Relaxed structures from a DFT study of the aqueous equilibrium C5H2F6O2 ⇌ C5HF6O2⁻ + H⁺; ligand, in any protonation state: hexafluoroacetylacetonate

They can include metastable forms and fragments. Learned potentials proposed many of the starting structures.

A dissolved species (5 C, 6 F, 2 H and 2 O atoms, singlet), relaxed in B3LYP-D4 in a continuum of water:
15
pbc="F F F"
F 2.204 0.328 -2.145
C 1.221 1.225 -1.945
F 1.734 2.446 -2.107
F 0.292 1.031 -2.898
C 0.604 1.05 -0.53
O 0.676 1.992 0.26
C -0.007 -0.219 -0.243
C -0.548 -0.418 0.994
C -1.207 -1.736 1.392
F -2.461 -1.526 1.828
F -0.525 -2.321 2.394
F -1.261 -2.597 0.372
O -0.566 0.46 1.97
H -0.036 -1.006 -0.994
H -0.119 1.291 1.651

A dissolved species (5 C, 6 F, 2 H and 2 O atoms, singlet), relaxed in B3LYP-D4 in a continuum of water:
15
pbc="F F F"
F -0.615 -0.773 -2.053
C 0.69 -1.072 -1.931
F 1.285 -0.847 -3.101
F 0.788 -2.384 -1.652
C 1.343 -0.232 -0.787
O 2.396 0.313 -0.992
C 0.581 -0.172 0.514
C -0.421 0.96 0.528
C -1.499 0.881 1.657
F -2.355 -0.125 1.404
F -2.196 2.013 1.733
F -0.93 0.65 2.851
O -0.44 1.89 -0.234
H 0.075 -1.126 0.732
H 1.297 0.024 1.331

A dissolved species (5 C, 6 F, 2 H and 2 O atoms, singlet), relaxed in B3LYP-D4 in a continuum of water:
15
pbc="F F F"
F -1.026 2.426 -0.816
C 0.06 2.381 -0.041
F 0.978 3.216 -0.56
F -0.279 2.865 1.17
C 0.628 0.963 0.084
O 1.909 0.866 0.386
C -0.201 -0.102 -0.066
C 0.222 -1.481 0.081
C -0.92 -2.527 -0.123
F -0.459 -3.775 -0.03
F -1.497 -2.384 -1.331
F -1.883 -2.37 0.807
O 1.338 -1.895 0.341
H -1.244 0.095 -0.306
H 2.374 1.723 0.404

A dissolved species (5 C, 6 F, 2 H and 2 O atoms, singlet), relaxed in B3LYP-D4 in a continuum of water:
15
pbc="F F F"
F 2.219 -2.397 -0.268
C 1.33 -1.622 0.348
F 0.11 -2.168 0.188
F 1.608 -1.615 1.66
C 1.344 -0.17 -0.235
O 2.06 0.07 -1.169
C 0.472 0.859 0.462
C -1.012 0.548 0.506
C -1.817 0.83 -0.804
F -1.206 0.274 -1.865
F -3.053 0.34 -0.726
F -1.9 2.153 -1.022
O -1.602 0.143 1.472
H 0.811 0.938 1.507
H 0.636 1.816 -0.053

A dissolved species (5 C, 6 F, 2 H and 2 O atoms, singlet), relaxed in B3LYP-D4 in a continuum of water:
15
pbc="F F F"
F 0.817 1.524 1.94
C 1.37 1.597 0.72
F 1.838 2.843 0.569
F 2.425 0.768 0.685
C 0.35 1.254 -0.381
O 0.216 2.259 -1.226
C -0.327 0.077 -0.482
C -0.219 -1.066 0.399
C -1.162 -2.252 0.011
F -2.453 -1.868 0.012
F -1.035 -3.269 0.864
F -0.877 -2.709 -1.225
O 0.498 -1.212 1.373
H -1.02 -0.003 -1.323
H -0.421 2.056 -1.937

A dissolved species with 12 outer waters (5 C, 6 F, 26 H and 14 O atoms, singlet), relaxed in B3LYP-D4 in a continuum of water:
51
pbc="F F F"
F 4.163 1.079 -2.768
C 3.176 1.25 -3.664
F 2.551 2.401 -3.371
F 3.733 1.377 -4.875
C 2.175 0.069 -3.579
O 1.54 -0.031 -2.519
C 2.029 -0.819 -4.688
C 1.137 -1.852 -4.576
C 0.912 -2.858 -5.705
F -0.385 -2.897 -6.049
F 1.264 -4.094 -5.308
F 1.623 -2.554 -6.794
O 0.393 -2.108 -3.532
H 2.608 -0.684 -5.598
H 0.591 -1.424 -2.832
O 0.6 -0.393 1.699
H -0.366 -0.261 1.482
H 0.776 -1.336 1.562
O -1.611 -0.99 5.241
H -1.301 -1.922 5.286
H -0.829 -0.474 4.937
O -3.469 -0.784 3.267
H -3.823 -1.672 3.107
H -2.808 -0.896 4.002
O -1.103 1.58 -2.632
H -0.28 1.085 -2.771
H -1.707 0.925 -2.201
O -0.838 -3.673 5.35
H -0.138 -3.845 5.999
H -0.464 -3.971 4.507
O -1.778 2.855 1.494
H -1.144 3.032 0.754
H -1.254 2.975 2.32
O -0.032 3.184 -0.607
H -0.475 2.688 -1.335
H 0.707 2.585 -0.345
O -1.97 0.171 1.192
H -1.953 1.158 1.326
H -2.542 -0.189 1.917
O -2.741 -0.231 -1.379
H -2.486 -0.144 -0.423
H -2.488 -1.132 -1.628
O 1.948 1.324 -0.009
H 1.505 0.696 0.608
H 1.909 0.877 -0.876
O 0.528 0.496 4.258
H 1.378 0.386 4.709
H 0.654 0.126 3.345
O -0.353 3.078 3.872
H 0.418 3.659 3.789
H 0.021 2.179 4.039

A dissolved species with 12 outer waters (5 C, 6 F, 26 H and 14 O atoms, singlet), relaxed in B3LYP-D4 in a continuum of water:
51
pbc="F F F"
F 1.718 -2.329 0.207
C 1.729 -1.291 1.052
F 2.895 -1.335 1.735
F 1.72 -0.163 0.341
C 0.555 -1.333 2.065
O 0.196 -0.263 2.567
C 0.016 -2.614 2.42
C -0.989 -2.665 3.342
C -1.642 -3.979 3.761
F -2.95 -3.974 3.448
F -1.546 -4.152 5.091
F -1.078 -5.033 3.165
O -1.521 -1.633 3.954
H 0.387 -3.524 1.956
H -1.055 -0.811 3.637
O -0.865 1.788 -2.702
H -0.512 0.875 -2.823
H -1.476 1.7 -1.939
O -1.077 -1.151 -0.283
H -1.698 -1.875 -0.528
H -1.614 -0.331 -0.237
O 2.835 -0.83 -2.678
H 3.204 -0.873 -3.573
H 3.104 0.058 -2.33
O -2.558 -3.305 -1.229
H -3.509 -3.156 -1.34
H -2.18 -3.248 -2.142
O -2.225 1.4 -0.266
H -1.577 1.798 0.368
H -3.105 1.648 0.054
O -0.157 2.236 1.267
H -0.036 3.076 1.774
H 0.114 1.491 1.835
O 0.084 -0.825 -2.73
H -0.227 -0.951 -1.796
H 1.072 -0.85 -2.703
O 1.109 2.835 -1.093
H 0.442 2.52 -1.754
H 0.741 2.529 -0.228
O 0.192 4.764 2.244
H 0.936 4.887 2.853
H 0.514 5.1 1.37
O 0.933 5.467 -0.315
H 1.804 5.882 -0.408
H 1.035 4.559 -0.695
O 3.483 1.604 -1.613
H 3.964 2.185 -2.221
H 2.628 2.073 -1.427
O -1.258 -3.018 -3.647
H -1.818 -2.754 -4.393
H -0.734 -2.208 -3.416

A dissolved species with 12 outer waters (5 C, 6 F, 26 H and 14 O atoms, singlet), relaxed in B3LYP-D4 in a continuum of water:
51
pbc="F F F"
F 3.891 3.193 1.589
C 3.05 2.786 0.613
F 1.88 3.4 0.805
F 3.558 3.198 -0.555
C 2.902 1.243 0.697
O 2.125 0.795 1.544
C 3.742 0.43 -0.139
C 3.671 -0.925 -0.011
C 4.52 -1.868 -0.857
F 3.741 -2.667 -1.607
F 5.271 -2.661 -0.072
F 5.339 -1.203 -1.678
O 2.886 -1.574 0.823
H 4.417 0.882 -0.86
H 2.368 -0.899 1.345
O -0.191 2.074 2.676
H 0.665 1.654 2.472
H -0.68 1.436 3.252
O 0.52 -2.603 -0.778
H 1.255 -2.493 -0.154
H -0.227 -2.083 -0.393
O -2.673 -1.418 -2.515
H -2.202 -1.294 -1.652
H -2.281 -2.215 -2.902
O -1.772 0.413 4.182
H -2.604 0.407 3.643
H -1.481 -0.511 4.207
O -5.116 -1.854 -1.314
H -5.486 -2.708 -1.582
H -4.282 -1.755 -1.84
O 1.124 -0.833 -2.78
H 0.917 -1.519 -2.096
H 0.389 -0.882 -3.41
O -3.991 -1.773 1.157
H -4.486 -1.866 0.3
H -4.094 -2.617 1.622
O -4.023 0.529 2.633
H -4.096 -0.305 2.108
H -4.837 0.572 3.157
O -1.587 -1.069 -0.019
H -2.375 -1.337 0.506
H -1.477 -0.095 0.111
O -1.194 1.621 0.219
H -0.891 1.859 1.138
H -1.945 2.2 0.023
O 1.036 1.596 -1.453
H 1.034 0.725 -1.914
H 0.225 1.611 -0.897
O 1.433 3.748 -3.064
H 0.782 3.702 -3.779
H 1.246 2.955 -2.501

A dissolved species with 12 outer waters (5 C, 6 F, 26 H and 14 O atoms, singlet), relaxed in B3LYP-D4 in a continuum of water:
51
pbc="F F F"
F -4.28 0.603 -0.516
C -3.178 -0.081 -0.13
F -3.002 -1.084 -0.992
F -3.431 -0.595 1.077
C -1.974 0.911 -0.155
O -1.371 1.053 -1.19
C -1.777 1.789 1.069
C -2.251 3.204 0.808
C -3.391 3.739 1.727
F -4.457 2.924 1.691
F -3.781 4.958 1.356
F -2.96 3.8 2.999
O -1.791 3.932 -0.034
H -2.254 1.356 1.954
H -0.692 1.857 1.237
O 2.347 1.499 -1.647
H 2.18 0.893 -2.425
H 3.279 1.753 -1.717
O 3.666 -2.202 -2.66
H 4.582 -1.888 -2.627
H 3.384 -2.274 -1.717
O -0.989 -4.667 1.066
H -0.607 -4.15 0.316
H -0.347 -5.37 1.242
O -0.556 -1.187 -3.001
H -0.361 -1.867 -2.313
H -0.945 -0.45 -2.496
O 1.951 -0.247 -3.643
H 2.568 -0.958 -3.347
H 1.048 -0.603 -3.458
O -0.015 -2.915 -0.862
H 0.955 -2.9 -0.706
H -0.33 -2.182 -0.266
O 1.895 0.124 0.695
H 2.047 0.582 -0.167
H 1.922 0.854 1.356
O 2.658 -2.401 -0.112
H 3.117 -2.941 0.55
H 2.482 -1.533 0.321
O 1.694 2.459 2.166
H 2.501 2.87 2.513
H 1.494 2.946 1.327
O -0.639 -0.923 0.84
H 0.264 -0.522 0.858
H -0.759 -1.412 1.687
O -1.135 -2.639 2.938
H -1.058 -3.432 2.351
H -0.437 -2.747 3.602
O 1.126 3.583 -0.285
H 0.162 3.622 -0.41
H 1.441 2.858 -0.87

A dissolved species with 12 outer waters (5 C, 6 F, 26 H and 14 O atoms, singlet), relaxed in B3LYP-D4 in a continuum of water:
51
pbc="F F F"
F 0.87 -0.935 -3.747
C 1.515 -1.564 -2.74
F 2.822 -1.531 -3.011
F 1.111 -2.838 -2.741
C 1.191 -0.808 -1.415
O 1.847 0.175 -1.165
C -0.017 -1.234 -0.62
C -1.199 -0.33 -0.862
C -2.429 -0.598 0.066
F -2.822 -1.88 -0.019
F -3.46 0.177 -0.267
F -2.109 -0.347 1.346
O -1.267 0.551 -1.678
H -0.319 -2.271 -0.832
H 0.24 -1.192 0.45
O 2.563 -2.636 -0.151
H 3.512 -2.51 -0.299
H 2.379 -3.581 -0.387
O 1.835 -5.186 -0.764
H 0.853 -5.09 -0.653
H 2.103 -5.83 -0.092
O -3.308 3.21 -1.307
H -3.143 4.174 -1.432
H -2.941 2.785 -2.098
O 1.982 4.241 1.353
H 1.303 4.742 0.848
H 2.817 4.415 0.893
O 0.865 1.738 1.02
H 1.263 1.274 0.258
H 1.363 2.585 1.118
O 0.879 0.09 3.182
H 0.907 0.72 2.417
H 1.518 0.439 3.821
O -2.721 5.927 -1.315
H -1.822 5.855 -0.923
H -2.587 6.367 -2.169
O -0.913 -3.649 2.051
H -0.025 -3.224 2.202
H -0.991 -4.324 2.741
O 1.497 -2.48 2.407
H 1.325 -1.538 2.647
H 1.933 -2.465 1.524
O -0.216 5.242 -0.142
H -0.71 4.46 0.231
H 0.144 4.923 -0.984
O -0.828 -4.705 -0.457
H -0.902 -4.352 0.468
H -1.404 -5.483 -0.479
O -1.55 3.097 0.845
H -2.141 2.941 0.074
H -0.809 2.453 0.788

A dissolved species with 12 outer waters (5 C, 6 F, 26 H and 14 O atoms, singlet), relaxed in B3LYP-D4 in a continuum of water:
51
pbc="F F F"
F 5.082 -1.054 -1.679
C 4.872 0.271 -1.609
F 5.028 0.787 -2.826
F 5.809 0.797 -0.802
C 3.449 0.564 -1.042
O 2.7 1.251 -1.689
C 3.117 -0.06 0.289
C 2.356 -1.358 0.123
C 2.304 -2.271 1.386
F 3.414 -3.041 1.387
F 1.247 -3.081 1.36
F 2.293 -1.581 2.532
O 1.906 -1.782 -0.91
H 4.022 -0.247 0.887
H 2.477 0.633 0.857
O -1.602 0.846 -2.554
H -2.373 0.409 -2.126
H -1.015 0.102 -2.834
O 0.175 0.594 3.655
H 1.094 0.568 3.958
H -0.057 1.56 3.612
O -1.342 -3.249 -2.028
H -0.974 -4.137 -1.907
H -1.499 -2.882 -1.113
O -3.774 -2.62 -3.139
H -2.92 -2.986 -2.8
H -4.431 -3.312 -2.969
O 0.025 -0.389 1.087
H 0.068 -0.041 2.009
H 0.028 0.406 0.503
O -0.53 3.206 3.497
H -1.483 3.25 3.738
H -0.48 3.499 2.556
O -1.972 -2.045 0.292
H -1.258 -1.435 0.611
H -2.636 -1.462 -0.135
O -0.262 4.004 0.865
H -1.018 4.501 0.518
H -0.177 3.214 0.273
O 0.066 1.757 -0.633
H 0.95 1.658 -1.036
H -0.58 1.482 -1.338
O 0.123 -1.225 -3.198
H 0.881 -1.124 -2.599
H -0.361 -2.002 -2.829
O -3.702 -0.558 -1.345
H -3.88 -1.278 -2.003
H -4.561 -0.155 -1.149
O -3.209 3.227 4.301
H -3.764 2.686 3.718
H -3.622 4.105 4.28

A dissolved species (5 C, 6 F, 1 H and 2 O atoms, charge -1, singlet), relaxed in B3LYP-D4 in a continuum of water:
14
pbc="F F F"
F 1.79 -0.169 2.873
C 1.297 -1 1.927
F 1.053 -2.181 2.532
F 2.283 -1.21 1.036
C -0.011 -0.411 1.324
O -0.957 -0.345 2.132
C 0.04 -0.013 -0.026
C -1.056 0.555 -0.704
C -0.833 0.937 -2.196
F -1.172 2.225 -2.411
F -1.625 0.185 -2.994
F 0.428 0.782 -2.636
O -2.206 0.792 -0.286
H 0.971 -0.148 -0.57

A dissolved species (5 C, 6 F, 1 H and 2 O atoms, charge -1, singlet), relaxed in B3LYP-D4 in a continuum of water:
14
pbc="F F F"
F 1.187 -0.455 -2.448
C -0.119 -0.771 -2.385
F -0.217 -2.097 -2.634
F -0.73 -0.137 -3.408
C -0.81 -0.424 -1.036
O -2.044 -0.607 -1.037
C 0.022 0.026 0.004
C -0.457 0.354 1.291
C 0.654 0.807 2.292
F 1.588 -0.154 2.47
F 0.15 1.098 3.498
F 1.305 1.908 1.853
O -1.619 0.33 1.728
H 1.09 0.12 -0.188

A dissolved species with 12 outer waters (5 C, 6 F, 25 H and 14 O atoms, charge -1, singlet), relaxed in B3LYP-D4 in a continuum of water:
50
pbc="F F F"
F -0.313 -4.826 -2.604
C -1.438 -4.146 -2.33
F -2.343 -5.035 -1.875
F -1.909 -3.665 -3.5
C -1.26 -2.991 -1.308
O -2.33 -2.415 -1.01
C 0.043 -2.712 -0.868
C 0.331 -1.735 0.102
C 1.826 -1.406 0.361
F 2.685 -2.306 -0.147
F 2.076 -1.313 1.68
F 2.126 -0.21 -0.187
O -0.462 -1.055 0.783
H 0.869 -3.268 -1.304
O -1.553 -0.203 4.368
H -2.138 -0.673 3.74
H -1.037 0.38 3.774
O 5.817 4.202 -1.943
H 5.548 4.945 -1.383
H 5.234 3.453 -1.663
O -0.073 0.809 -2.465
H -0.267 0.926 -3.407
H -0.959 0.689 -2.033
O -2.918 -1.194 2.078
H -3.555 -1.835 1.688
H -2.1 -1.301 1.544
O 1.546 2.756 -1.516
H 0.921 2.069 -1.872
H 1.341 3.571 -1.999
O 4.077 1.843 1.553
H 3.157 2.219 1.532
H 3.961 0.916 1.81
O 1.616 2.965 1.266
H 1.529 2.918 0.287
H 0.896 2.385 1.615
O -2.507 0.367 -1.341
H -2.46 -0.591 -1.133
H -2.68 0.804 -0.478
O 4.242 2.076 -1.236
H 4.274 1.945 -0.26
H 3.3 2.301 -1.41
O -4.429 -3.08 0.67
H -3.774 -2.965 -0.051
H -5.267 -2.767 0.298
O -2.97 1.404 1.232
H -3.134 0.504 1.611
H -3.745 1.938 1.459
O -0.345 1.288 2.223
H -1.24 1.567 1.928
H -0.209 0.451 1.723

A dissolved species with 12 outer waters (5 C, 6 F, 25 H and 14 O atoms, charge -1, singlet), relaxed in B3LYP-D4 in a continuum of water:
50
pbc="F F F"
F 2.588 3.737 2.677
C 1.991 3.152 1.626
F 2.869 2.27 1.105
F 1.793 4.108 0.695
C 0.655 2.44 1.963
O 0.11 1.903 0.965
C 0.231 2.459 3.295
C -0.944 1.817 3.743
C -1.264 1.904 5.263
F -1.36 0.666 5.789
F -2.455 2.507 5.453
F -0.355 2.577 5.988
O -1.781 1.173 3.085
H 0.843 2.983 4.024
O -3.462 0.625 -4.461
H -4.124 -0.044 -4.229
H -2.842 0.655 -3.685
O 2.778 -1.305 0.187
H 2.648 -1.307 -0.79
H 1.865 -1.188 0.535
O 0.107 -0.899 0.834
H 0.032 0.076 0.897
H -0.447 -1.247 1.573
O -1.961 -0.107 -6.663
H -1.222 -0.633 -6.324
H -2.49 0.126 -5.862
O -1.668 0.741 -2.436
H -2.037 1.081 -1.584
H -1.325 -0.159 -2.22
O -2.488 1.784 -0.018
H -1.636 1.812 0.472
H -3.059 1.212 0.516
O 3.464 -3.943 0.329
H 2.798 -4.416 0.851
H 3.195 -2.987 0.37
O -1.498 -1.611 2.961
H -1.742 -0.673 3.113
H -2.326 -2.046 2.709
O 2.187 -1.599 -2.538
H 2.489 -2.535 -2.581
H 1.224 -1.655 -2.344
O 0.852 1.912 -1.778
H 0.688 1.946 -0.814
H 0.017 1.544 -2.136
O -0.489 -1.628 -1.705
H -0.33 -1.429 -0.744
H -0.982 -2.462 -1.724
O 3.149 -4.223 -2.394
H 2.467 -4.887 -2.58
H 3.246 -4.225 -1.409

A dissolved species with 12 outer waters (5 C, 6 F, 25 H and 14 O atoms, charge -1, singlet), relaxed in B3LYP-D4 in a continuum of water:
50
pbc="F F F"
F 3.313 -1.726 -3.165
C 2.391 -2.596 -2.711
F 2.998 -3.786 -2.568
F 1.464 -2.734 -3.684
C 1.724 -2.059 -1.418
O 1.266 -0.901 -1.524
C 1.671 -2.919 -0.31
C 1.062 -2.559 0.906
C 0.968 -3.656 2.001
F -0.319 -4.021 2.183
F 1.416 -3.187 3.182
F 1.663 -4.772 1.725
O 0.554 -1.468 1.237
H 2.095 -3.915 -0.403
O 1.028 5.142 1.952
H 0.554 4.341 2.261
H 1.114 5.017 0.98
O -0.337 2.772 2.745
H -1.245 2.937 2.447
H 0.063 2.186 2.043
O 0.707 0.877 -3.562
H 1.033 0.173 -2.958
H -0.196 0.57 -3.809
O -1.535 -0.884 -1.281
H -1.881 -0.322 -0.542
H -0.559 -0.806 -1.236
O -2.499 0.637 0.781
H -2.212 0.127 1.583
H -1.931 1.423 0.778
O -1.973 -3.572 -0.799
H -2.606 -3.849 -1.478
H -1.837 -2.609 -0.966
O 0.891 1.306 0.865
H 0.758 0.336 0.863
H 0.56 1.63 -0.004
O -1.907 -0.07 -3.865
H -2.549 0.654 -3.905
H -1.882 -0.341 -2.913
O -1.614 -0.884 2.868
H -0.806 -1.189 2.403
H -1.286 -0.293 3.585
O -0.622 0.905 4.749
H -1.275 1.217 5.394
H -0.522 1.647 4.103
O 1.314 4.784 -0.823
H 0.941 5.518 -1.333
H 0.81 3.987 -1.115
O -0.02 2.472 -1.478
H 0.244 1.948 -2.281
H -0.988 2.514 -1.505
